First-principles data

When loss of one H atom from adsorbed SiHCl₂ to the surface, forming SiCl₂* and H*, on Si-terminated TaSi₂(101̄2) is calculated with rev-vdW-DF2, the Si-H distance in the transition state (breaking bond) is 2.21 Å, the magnitude of the transition state's imaginary frequency (rigid slab) is 242 cm-1, the net Bader charge on the adsorbate in the transition state is -0.61 e and the zero-point correction to the forward barrier is -0.08 eV.
We ran rev-vdW-DF2 on the bond-breaking step Si₂H₆* → SiH₃SiH₂* + H* on chlorine-precovered molybdenum (110), 5.3 Cl nm⁻² (in-plane cell area 1.12 nm²) and found that its Si-H distance in the transition state (breaking bond) is 1.92 Å, its magnitude of the transition state's imaginary frequency (rigid slab) is 374 cm-1, its net Bader charge on the adsorbate in the transition state is -0.77 e and its zero-point correction to the forward barrier is -0.07 eV.
We ran rev-vdW-DF2 on hydrogen loss from adsorbed SiH₂Cl (SiH₂Cl* → SiHCl* + H*) on the Mo/Si-terminated (110) slab of tetragonal MoSi₂ and found that its Si-H distance in the transition state (breaking bond) is 2.83 Å, its magnitude of the transition state's imaginary frequency (rigid slab) is 10 cm-1, its net Bader charge on the adsorbate in the transition state is -0.56 e and its zero-point correction to the forward barrier is -0.07 eV.
We ran rev-vdW-DF2 on dissociation of adsorbed SiHOC(CH₃)(CHC(CH₃)(O)) into adsorbed SiOC(CH₃)(CHC(CH₃)(O)) and an adsorbed H atom on the Si-terminated (111) surface of CoSi₂ and found that its Si-H distance in the transition state (breaking bond) is 2.58 Å, its magnitude of the transition state's imaginary frequency (rigid slab) is 429 cm-1, its net Bader charge on the adsorbate in the transition state is -1.68 e and its zero-point correction to the forward barrier is -0.08 eV.
We ran rev-vdW-DF2 on the reaction SiH4* + F* → SiH3* + HF* on Si-terminated Mo3Si(110) and found that its Si-H distance in the transition state (breaking bond) is 2.21 Å, its H-F distance in the transition state (forming bond) is 1.13 Å, its magnitude of the transition state's imaginary frequency (rigid slab) is 627 cm-1, its net Bader charge on the adsorbate in the transition state is -0.66 e and its zero-point correction to the forward barrier is -0.10 eV.
When the elementary step SiH₂F₂* → SiHF₂* + H* on the Si-terminated (011) surface of MnP-type RhSi (axes b < a < c) is calculated with rev-vdW-DF2 (remark: the barrier may be too low, as DFT didn't follow the whole path), the Si-H distance in the transition state (breaking bond) is 2.06 Å, the magnitude of the transition state's imaginary frequency (rigid slab) is 96 cm-1, the net Bader charge on the adsorbate in the transition state is 0.03 e and the zero-point correction to the forward barrier is -0.04 eV.
When the reaction SiH4* → SiH3* + H* on Si-terminated C54-TiSi2(111) precovered with 4.4 CH3CH(CH3)O per nm² (1.36 nm² cell) is calculated with rev-vdW-DF2 (remark: the layer has a lower arrangement that the search missed; the surface itself rearranges; counts from the reactant's rearranged layer; the top may be too high, as its layer is in a higher form than the reactant's; the search may have missed a lower arrangement of the layer), the Si-H distance in the transition state (breaking bond) is 2.34 Å, the magnitude of the transition state's imaginary frequency (rigid slab) is 494 cm-1, the net Bader charge on the adsorbate in the transition state is -1.07 e and the zero-point correction to the forward barrier is -0.08 eV.
We ran rev-vdW-DF2 on the reaction SiH4* → SiH3* + H* on Ni/Si-terminated NiSi(111) precovered with 1.3 (Cp) per nm² (in-plane cell area 1.54 nm²) (remark: the barrier may be too low, as DFT didn't follow the whole path) and found that its Si-H distance in the transition state (breaking bond) is 2.03 Å, its magnitude of the transition state's imaginary frequency (rigid slab) is 505 cm-1, its net Bader charge on the adsorbate in the transition state is -0.05 e and its zero-point correction to the forward barrier is -0.06 eV.
We ran rev-vdW-DF2 on loss of one H atom from adsorbed SiHF₃ to the surface, forming SiF₃* and H*, on Si-terminated Mo₅Si₃(110) (remark: the saddle is mainly another motion than the bond's breaking) and found that its Si-H distance in the transition state (breaking bond) is 1.50 Å, its magnitude of the transition state's imaginary frequency (rigid slab) is 25 cm-1, its net Bader charge on the adsorbate in the transition state is -0.07 e and its zero-point correction to the forward barrier is -0.02 eV.
We ran rev-vdW-DF2 on decomposition of surface-bound SiH₃Cl to SiH₂Cl* and H* on Ru/Si-terminated CsCl-type RuSi (110) (remark: it probably has a faster way to split) and found that its Si-H distance in the transition state (breaking bond) is 3.26 Å, its magnitude of the transition state's imaginary frequency (rigid slab) is 480 cm-1, its net Bader charge on the adsorbate in the transition state is -0.06 e and its zero-point correction to the forward barrier is -0.07 eV.
We ran rev-vdW-DF2 on the reaction SiH2OC(CH3)(CHC(CH3)(O))* → SiHOC(CH3)(CHC(CH3)(O))* + H* on Co/Si-terminated CoSi(100) and found that its Si-H distance in the transition state (breaking bond) is 2.54 Å, its magnitude of the transition state's imaginary frequency (rigid slab) is 265 cm-1, its net Bader charge on the adsorbate in the transition state is -0.59 e and its zero-point correction to the forward barrier is -0.09 eV.
When the TiSi(210) surface reaction SiH₂N(CH₃)₂* → SiHN(CH₃)₂* + H* (Si-terminated slab, cell edges b < c < a) is calculated with rev-vdW-DF2, the Si-H distance in the transition state (breaking bond) is 1.80 Å, the magnitude of the transition state's imaginary frequency (rigid slab) is 349 cm-1, the net Bader charge on the adsorbate in the transition state is -0.54 e and the zero-point correction to the forward barrier is -0.08 eV.